Task: estimate the rev-vdW-DF2 result for Cu2Ni3Sn2 [C2/m].
Answer: density of states within about 0.2 eV of the Fermi level 0.581 states/eV per atom